Calculated properties

Ni4Ti4Ge3Si [Pm, #6], Zn on the Ni site (site 1 of 4), on 1 of 8 sublattice sites; r²SCAN; lattice constant a 6.212 Å; lattice constant b 3.726 Å; lattice constant c 7.104 Å; mean distance from the doped site to its 12 nearest neighbours 2.704 Å; change in volume per atom 1.344 %
luzonite (Cu3AsS4), Rh on the As site, on 1 of 4 sublattice sites; r²SCAN; lattice constant a 5.249 Å; lattice constant c 10.44 Å; mean distance from the doped site to its 4 nearest neighbours 2.244 Å; change in volume per atom -0.731 %
ZnAuZr2 [P4/mmm, #123]; r²SCAN; lattice constant a 3.132 Å; lattice constant c 7.747 Å
Al4Sc3YN8 [Cm, #8]; r²SCAN; lattice constant a 9.756 Å; lattice constant b 4.476 Å; lattice constant c 8.484 Å
Ni3PtCo3Fe [R-3m, #166]; r²SCAN; lattice constant a 5.054 Å; lattice constant c 12.48 Å
tetragonal WO3 [P4/ncc], Lu substituting for W, 1 in 8; r²SCAN; lattice constant a 5.358 Å; lattice constant c 8.104 Å; mean distance from the doped site to its 5 nearest neighbours 2.109 Å; change in volume per atom 7.442 %
chalcopyrite MgSiP2 [I-42d], Ga substituting for Mg, 1 in 16; r²SCAN; lattice constant a 5.710 Å; lattice constant c 10.18 Å; mean distance from the doped site to its 4 nearest neighbours 2.455 Å; change in volume per atom -0.502 %
Mg2SiO4 [P-3m1, #164], Nb on the Mg site (site 2 of 2), on 1 of 12 sublattice sites; HSE06; lattice constant a 5.974 Å; lattice constant c 4.818 Å; mean distance from the doped site to its 6 nearest neighbours 2.223 Å; change in volume per atom 2.146 %
InSb, Sr on the In site, on 1 of 16 sublattice sites; r²SCAN; lattice constant a 6.607 Å; mean distance from the doped site to its 4 nearest neighbours 3.146 Å; change in volume per atom 2.333 %
Y2Si2O7 [P21/m], Sb substituting for Si (site 1 of 2), 1 in 8; r²SCAN; lattice constant a 5.102 Å; lattice constant b 8.139 Å; lattice constant c 7.314 Å; mean distance from the doped site to its 4 nearest neighbours 1.960 Å; change in volume per atom 1.557 %
Pd4ScLa2Si3 [C222, #21], Ga on the Si site (5-fold site), on 1 of 9 sublattice sites; r²SCAN; lattice constant a 6.080 Å; lattice constant b 6.100 Å; lattice constant c 10.46 Å; mean distance from the doped site to its 5 nearest neighbours 2.562 Å; change in volume per atom 0.555 %
La2FeCoO6 [R-3], Ge substituting for Co, 1 in 4; r²SCAN; lattice constant a 5.509 Å; lattice constant c 13.25 Å; mean distance from the doped site to its 6 nearest neighbours 1.889 Å; change in volume per atom 1.142 %
ordered Mg0.75Hg0.25Se [Pmn21, #31], Ag on the Hg site, on 1 of 4 sublattice sites; r²SCAN; lattice constant a 8.386 Å; lattice constant b 7.398 Å; lattice constant c 6.945 Å; mean distance from the doped site to its 4 nearest neighbours 2.640 Å; change in volume per atom -0.485 %
cubic Hf3N4; r²SCAN; lattice constant a 6.707 Å [experimental value: a = 6.701 Å (Th3P4 type)]
PdPtS4 [P21/c, #14]; r2SCAN+rVV10; lattice constant a 7.791 Å; lattice constant b 5.450 Å; lattice constant c 5.538 Å
Nb3TaHf2N6 [P3m1, #156]; r²SCAN; lattice constant a 3.019 Å; lattice constant c 16.63 Å
Pb2SrTe3 [Immm, #71]; GGA-PBEsol; lattice constant a 4.601 Å; lattice constant b 6.497 Å; lattice constant c 13.85 Å; density 7.098 g/cm³; mean distance to the nearest neighbour 3.233 Å; mean distance from Te to its 6 nearest neighbours 3.256 Å
SnNiNb [P63/mmc, #194], Sb on the Sn site, on 1 of 12 sublattice sites; r²SCAN; lattice constant a 4.405 Å; lattice constant c 5.818 Å; mean distance from the doped site to its 3 nearest neighbours 2.544 Å; change in volume per atom -0.019 %
V2NiO6 [Amm2, #38], Ti on the vanadium site (7-fold site), on 1 of 8 sublattice sites; GGA-PBEsol; lattice constant a 5.170 Å; lattice constant b 5.278 Å; lattice constant c 9.144 Å; mean distance from the doped site to its nearest neighbour 1.624 Å; change in volume per atom -0.933 %
ScRuPtSn [I-4m2], Ge substituting for Sn, 1 in 8; r²SCAN; lattice constant a 4.298 Å; lattice constant c 7.180 Å; mean distance from the doped site to its 12 nearest neighbours 2.834 Å; change in volume per atom -1.055 %
Au2Pd3Sr [P6/mmm, #191], Ba on the Sr site, on 1 of 6 sublattice sites; r²SCAN; lattice constant a 5.551 Å; lattice constant c 4.454 Å; mean distance from the doped site to its 18 nearest neighbours 3.463 Å; change in volume per atom 0.759 %
antiperovskite Co3MgC [Pm-3m, #221], In on the Mg site, 12.5% In substitution; r²SCAN; lattice constant a 3.779 Å; mean distance from the doped site to its 12 nearest neighbours 2.678 Å; change in volume per atom 1.633 %
ordered GaTe0.5S0.5 [Cm, #8], Hg on the Ga site (site 1 of 6), on 1 of 18 sublattice sites; r2SCAN+D3(BJ); lattice constant a 16.37 Å; lattice constant b 3.892 Å; lattice constant c 10.42 Å; mean distance from the doped site to its 4 nearest neighbours 2.592 Å; change in volume per atom -0.339 %
KNaAl2Si2 [P4mm], Sn substituting for Al, 1 in 16; r²SCAN (remark: doubtful: the k-mesh, or the interpolation on it, may be too coarse); lattice constant a 4.195 Å; lattice constant c 8.038 Å; change in volume per atom 1.045 %
Sn4Zn4Cu8CSe15 [Cm, #8]; r²SCAN; lattice constant a 24.18 Å; lattice constant b 7.890 Å; lattice constant c 7.926 Å
LaSbP2 [Cm, #8], Ba on the La site, 16.7% Ba substitution; r²SCAN; lattice constant a 11.53 Å; lattice constant b 3.975 Å; lattice constant c 4.442 Å; mean distance from the doped site to its 9 nearest neighbours 3.292 Å; change in volume per atom 2.672 %
Ru6YP4 [P-6m2, #187]; r²SCAN; lattice constant a 6.902 Å; lattice constant c 3.715 Å
Sc7CBr12 [R3], Cl substituting for Br (site 3 of 4), 1 in 24; r²SCAN; lattice constant a 13.73 Å; lattice constant c 9.226 Å; mean distance from the doped site to its 3 nearest neighbours 2.752 Å; change in volume per atom -0.522 %
Al2Cu4Y [I4/mmm, #139]; r²SCAN; lattice constant a 6.351 Å; lattice constant c 5.109 Å
Au3Ag12Cu [P4/mmm], Hg substituting for Au (site 1 of 2), 1 in 6; r²SCAN; lattice constant a 4.128 Å; lattice constant c 16.07 Å; mean distance from the doped site to its 12 nearest neighbours 2.932 Å; change in volume per atom 0.688 %
InAu2Sr [R-3m, #166]; r²SCAN; lattice constant a 4.760 Å; lattice constant c 15.52 Å
Cu3SbS4 [Pmn21], Zn substituting for Cu (site 1 of 2), 1 in 12; r²SCAN; lattice constant a 7.600 Å; lattice constant b 6.565 Å; lattice constant c 6.291 Å; mean distance from the doped site to its 4 nearest neighbours 2.344 Å; change in volume per atom 1.366 %